First-principles data

DFT-PBEsol run on diffusion of the O vacancy in bulk monoclinic ZrO2, charge 0 (remark: the same calculation in r2SCAN missed its lab check; not relaxed in its magnetic state) finished: migration energy barrier = 1.42 eV